DFT results

r2SCAN predicts that Nb3Cr8Si8 (Pnma) has a formation energy from the elements of -0.38 eV atom⁻¹.
r2SCAN gives trigonal strontium rhodium zirconium oxide (Sr4Rh2ZrO9) (P321, no. 150) a formation energy from the elements of -2.61 eV atom⁻¹.
r2SCAN+rVV10 predicts that Nb2SiTe4 (P21/c) has a formation energy from the elements of -0.57 eV atom⁻¹.
r2SCAN+rVV10 predicts that tetragonal Br2 Cs2 F2 Pb1 (I4/mmm, no. 139) has a formation energy from the elements of -2.25 eV atom⁻¹.
r2SCAN gives tetragonal As1 Ba1 Be1 H1 (P4/nmm, no. 129) a formation energy from the elements of -0.73 eV atom⁻¹.
r2SCAN+rVV10 predicts that C3H4F3NO (P21/c) has a formation energy from the elements of -0.90 eV atom⁻¹.
r2SCAN+U+rVV10 predicts that tetragonal Br2 Ca2 Cu2 O4 Yb1 (I4/mmm, no. 139) has a formation energy from the elements of -2.22 eV atom⁻¹.
r2SCAN gives rhombohedral Y4Ag3In intermetallic (R-3m, no. 166) a formation energy from the elements of -0.40 eV atom⁻¹.
r2SCAN+rVV10 predicts that monoclinic Mn2 S6 Te1 (C2/m, no. 12) has a formation energy from the elements of -0.47 eV atom⁻¹.
r2SCAN predicts that cubic Ca3 Ge1 N1 (Pm-3m, no. 221) has a formation energy from the elements of -0.87 eV atom⁻¹.
r2SCAN+rVV10 predicts that triclinic lead gold fluoride (PbAuF4) (P-1, no. 2) has a formation energy from the elements of -1.84 eV atom⁻¹.
r2SCAN predicts that tetragonal YMgRh4Ga2 intermetallic (P4/mmm, no. 123) has a formation energy from the elements of -0.78 eV atom⁻¹.
r2SCAN predicts that orthorhombic LaPdAu intermetallic (Cmcm, no. 63) has a formation energy from the elements of -0.86 eV atom⁻¹.
r2SCAN predicts that MgNi4In8 (I4/mmm) has a formation energy from the elements of -0.06 eV atom⁻¹.
r2SCAN+rVV10 predicts that monoclinic As1 Ga3 Se2 Te1 (Cm, no. 8) has a formation energy from the elements of -0.53 eV atom⁻¹.
r2SCAN gives Ca2Pt2P (C2/c) a formation energy from the elements of -1.08 eV atom⁻¹.